Within HSE06+D3(BJ), CeHI2 in P63/mmc, no. 194 is found to have a magnetic moment of 0.25 μB/atom.
Within SCAN, WCr3Sb8 in P422, no. 89 is found to have a magnetic moment of 0.83 μB/atom.
Sn2NiMn5N2 in I4/mmm, no. 139 was studied in HSE06 hybrid DFT (remark: doubtful), where its magnetic moment equals 1.82 μB/atom.
alpha-chromic oxide was studied in r2SCAN+rVV10 (remark: not the ground state), where its magnetic moment equals 1.20 μB/atom.
V2NbS6 in R-3, no. 148 was studied in v2-sregTM, where its magnetic moment equals 0.26 μB/atom.
VTe2 in P63mc was studied in HSE12s, where its magnetic moment equals 0.48 μB/atom.
GaPtFeMn in F-43m, no. 216 was studied in TM, where its magnetic moment equals 1.04 μB/atom.
Within r2SCAN+rVV10, MnNb2O6 in C2/m is found to have a magnetic moment of 0.56 μB/atom.
Within revTPSS, Ni5Co in P-6m2, no. 187 is found to have a magnetic moment of 0.84 μB/atom.
Within optB88-vdW, RuLi2Br6 in R-3, no. 148 is found to have a magnetic moment of 0.22 μB/atom.
TiFeNiAl in F-43m (+4.5% biaxial strain in the (001) plane, other dimensions held) was studied in DFT-LDA, where its magnetic moment equals 0.00 μB/atom.
Within revPBE0, ZnMn3S2Te2 in Pm, no. 6 (applied [001]–[010] shear of +1.2%) is found to have a magnetic moment of 0.00 μB/atom.